Calculated properties

1. Zr3Ti3Cr6Ge5Si (space group P-62m), (11-22) surface: r2SCAN surface energy 1.85 J/m²
2. Co3O2F4 (space group P42/mnm), (100) surface: r2SCAN surface energy 0.98 J/m²
3. NaHgAs (space group P-62m), (10-11) surface: r2SCAN+rVV10 surface energy 0.45 J/m²
4. VNi9In2 (space group P4/mmm), (112) surface: r2SCAN surface energy 1.84 J/m²